{"compound": "gas-phase reaction WH5 → WH4 + H", "method": "a collision-limit estimate on r2SCAN-D4//PBE0-D3(BJ)", "remark": "not checked against measurements", "log10 of an upper bound on the high-pressure rate constant in s⁻¹ (200 °C)": -9.7, "log10 of an upper bound on the high-pressure rate constant in s⁻¹ (300 °C)": -5.3, "log10 of an upper bound on the high-pressure rate constant in s⁻¹ (400 °C)": -2.2}
{"compound": "otherwise H-saturated Ge(110)", "system": "reaction SiH3CH3(g) → SiH3* + CH3* (dissociative adsorption) at two bonded surface atoms (bare Ge and bare Ge), 1.36 nm² slab cell", "method": "transition-state theory on RPBE//r2SCAN+rVV10", "remark": "r2SCAN+rVV10 missed its lab check on barriers", "log10 of the rate of crossing the barrier in s⁻¹ (from the gas at 1 Torr, per free site, 300 °C)": -17.3, "log10 of the rate of crossing the barrier in s⁻¹ (from the gas at 1 Torr, per free site, 400 °C)": -14.5, "log10 of the rate of crossing the barrier in s⁻¹ (from the gas at 1 Torr, per free site, 500 °C)": -12.4}
{"compound": "gas-phase dissociation NbO(OMe)2⁻ → NbO(OMe)⁻ + OCH3", "method": "ωB97M-V//ωB97X-D3(BJ)", "remark": "not checked against measurements; a ground state's spin is unsure", "dissociation energy at 0 K [eV]": 4.67}
{"compound": "AlN (aluminum nitride)", "system": "silicon-for-aluminum substitution paired with an aluminum-site vacancy, in the q = -2 charge state", "method": "DFT (r2SCAN)", "remark": "such values missed their lab check, which had only other elements", "initial-state Al 2p binding-energy shift from the perfect crystal (mean over 3 atoms 2.6 Å from the defect's centre) [eV]": -0.98, "initial-state Al 2p binding-energy shift from the perfect crystal (one atom 2.7 Å from the defect's centre) [eV]": -1.14, "initial-state Al 2p binding-energy shift from the perfect crystal (one atom 3.4 Å from the defect's centre, the lower in value of 2 sorts there) [eV]": -1.34, "initial-state Al 2p binding-energy shift from the perfect crystal (one atom 3.4 Å from the defect's centre, the higher in value of 2 sorts there) [eV]": -1.18, "initial-state Al 2p binding-energy shift from the perfect crystal (one atom 4.0 Å from the defect's centre) [eV]": -1.34, "initial-state Al 2p binding-energy shift from the perfect crystal (mean over 2 atoms 4.1 Å from the defect's centre, the lower in value of 2 sorts there) [eV]": -1.38}
{"compound": "H-covered 2×2 GaN(0001) with adsorbed N adatoms", "system": "reaction GeH4(g) + H* → GeH3* + H2(g) (exchange with a surface group; the molecule's H atom bonds to the surface group's H atom, and the rest of the molecule stays on the surface) at a surface N adatom, 1.05 nm² slab cell", "method": "ωB97M-V//r2SCAN+rVV10", "remark": "not checked against measurements", "adsorption energy before reaction (negative if bound) [eV]": -0.36, "reaction energy (from the separated reactants to the separated products) [eV]": 0.06, "reaction energy (from the separated reactants to the adsorbed products, before desorption) [eV]": -0.04, "desorption energy of the gaseous product [eV]": 0.10}
{"compound": "IrSi (iridium monosilicide)", "space_group": "#62", "system": "(001)-oriented surface, outer planes as cut: Si/Ir/Ir/Si at depths of 0.0/0.9/1.4/2.3 Å, axes: 5.6 × 3.3 × 6.3 Å", "method": "optB88-vdW//rev-vdW-DF2", "remark": "not checked against measurements", "surface energy [J/m2]": 2.21}
{"compound": "polar orthorhombic Pca21 phase of HfO2 in which yttrium replaces 12.5% of the cations, filling consecutive cation planes normal to c one at a time, and 3.12% of the oxygen atoms are removed for charge balance", "system": "fully relaxed Hf28Y4O62 supercell", "method": "hybrid DFT (HSE06)", "remark": "not checked against measurements; a more distorted form of the stress-free polar phase is lower", "Hill bulk modulus [GPa]": 209, "Hill shear modulus [GPa]": 103}
{"compound": "Si dangling bond (backed by three O) near the interface of nitrided SiO2 on Si0.75Ge0.25(110) strained to Si", "system": "6.1 Å into the amorphous SiO2 from interface 1, total charge 0, reaction: Si• + H2 → Si-H + H", "method": "r2SCAN + harmonic transition-state theory", "remark": "one path at one site in one model; only H's modes are counted; no tunnelling; the same calculation in HSE06 missed its lab check", "kinetic isotope effect on the forward rate, hydrogen over deuterium (at 125 °C)": 5.1, "kinetic isotope effect on the forward rate, hydrogen over deuterium (at 400 °C)": 3.0, "kinetic isotope effect on the reverse rate, hydrogen over deuterium (at 125 °C)": 2.2, "kinetic isotope effect on the reverse rate, hydrogen over deuterium (at 400 °C)": 1.8}
{"compound": "gas-phase electron–AlI3 collision process yielding the AlI2⁺ fragment ion, a neutral I atom and 2 free electrons", "method": "B2GP-PLYP-D3(BJ)//ωB97X-D3(BJ)", "remark": "not checked against measurements", "thermochemical threshold energy at 0 K [eV]": 10.44}
{"compound": "F_O defect in a-In-Ga-O (In/Ga = 3/1)", "system": "former O site (4 × In, originally 2.15, 2.16, 2.17, 2.21 Å), EF at CB edge, vs. 1/2 F2 and 1/2 O2", "method": "HSE06 (relaxed in HSE06)", "remark": "a learned potential made the glass; not checked against measurements; one site in one model", "formation energy (charge +1) [eV]": -0.60, "formation energy (charge -1) [eV]": 0.78}
{"compound": "CH3C(O)CHC(CH2)O adsorbed on Ru(10-15)", "method": "rev-vdW-DF2", "remark": "this method missed its lab check", "formation energy (against CH4(g), H2O(g) and H2(g)) [eV]": 3.25}
{"compound": "unsupported (111) nanosheet comprising 5 cationic layers of orthorhombic Pca21-HfO2", "system": "polar c axis, coverage of 1 HCl per 45 Å² on each face", "method": "r2SCAN+rVV10", "remark": "not checked against measurements; sensitive to the arrangement of H; the k-mesh can miss a band edge", "ionisation energy (polarization's positive face) [eV]": 5.46, "ionisation energy (polarization's negative face) [eV]": 7.81, "electron affinity (polarization's positive face) [eV]": 2.86, "electron affinity (polarization's negative face) [eV]": 5.21, "calculated band gap (counting any surface states) [eV]": 2.60}